First-principles data

tetragonal rutile vanadium dioxide by LDA → density of states within about 0.4 eV of the Fermi level 0.577 states/eV per atom, spin polarisation near the Fermi level 70.26 %, largest spin moment on one atom 1.117 μB
pseudo-scheelite CsO4I, (001) slab, 14.4 Å thick layer by HSE06 → surface energy 0.08 J/m²